We ran DFT-PBEsol on GdHgGa (P6₃/mmc) (uniaxially strained by +2% along [11̄00]) and found that its DOS near EF (about ±0.2 eV) is 0.620 states/eV per atom, its spin polarization near EF is -22.75 %, its max. atomic spin moment ms is 6.895 μB, its energy relative to the unstrained structure is 3.144 meV per atom and its uniaxial stress σ (positive in tension) is 2.371 GPa. When HgZnSeTe (C2) (P1 order with 67% unlike pairs) is calculated with Stillinger-Weber (force field), the mean atomic volume is 28.0 Å3/atom. We ran HSE06+D3(BJ) on C₁₀H₈Cl₂F₂N₂Pt (P1̄) (at p = 0.5 GPa) and found that its electron band mass is 2.67 m0. When TiSi (P4/mmm) is calculated with SCAN, the DOS near EF (about ±0.2 eV) is 0.540 states/eV per atom. When PSeCl (P21/m) is calculated with r2SCAN+D3(BJ) (remark: doubtful: it relaxed to a cell whose proportions differ from the given one's by over 8%), the mean atomic volume is 22.8 Å3/atom. When Au₃Cu₂ (P3̄m1) (uniaxially strained by +2.4% along [112̄0]) is calculated with DFT-r2SCAN, the DOS near EF (about ±0.2 eV) is 0.297 states/eV per atom and the uniaxial stress σ (positive in tension) is -0.305 GPa. When Mg₂IrZnO₆ (R3) is calculated with DFT-r2SCAN, the unit cell dimension a is 5.131 Å, the lattice constant c is 13.75 Å, the mass density is 6.392 g/cm3 and the mean nearest-neighbour distance is 1.964 Å. When Ag₂SnSSe₂ (Cmc2₁) (+3.38% shear, axes [010] and [100]) is calculated with SOGGA, the calculated VBM–CBM gap is 0.00 eV. We ran HSE06+D3(BJ) on C10Br8N2 (P21/c) (at 1 GPa) and found that its mean atomic volume is 19.0 Å3/atom. We ran DFT-r2SCAN on NpN (P6₃/mmc) (remark: doubtful) and found that its lowest optical-branch frequency at the BZ center (negative for an imaginary mode) is 23.38 1/cm. When Sr2TeSe2 (I4/mmm) is calculated with DFT-r2SCAN, the calculated min. direct gap is 1.654 eV. When Ag₂CuAl₃ (P4/mmm) is calculated with DFT-r2SCAN, the bulk elastic modulus is 106 GPa.